{"compound": "chalcopyrite MgSnAs2", "method": "the relaxation of a second structure type (r2SCAN)", "calculated change in the Kohn–Sham gap on adopting the α-NaFeO2 structure type [eV]": -0.98, "volume difference of the α-NaFeO2-type polymorph relative to the original structure [%]": -20.4}
{"compound": "chalcopyrite silver aluminium telluride", "method": "the relaxation of a second structure type (r2SCAN+rVV10)", "calculated change in the Kohn–Sham gap on adopting the α-NaFeO2 structure type [eV]": -1.71, "volume difference of the α-NaFeO2-type polymorph relative to the original structure [%]": -19.4}
{"compound": "chalcopyrite BeGeAs2", "method": "the relaxation of a second structure type (r2SCAN)", "calculated change in the Kohn–Sham gap on adopting the α-NaFeO2 structure type [eV]": -0.92, "volume difference of the α-NaFeO2-type polymorph relative to the original structure [%]": -15.0}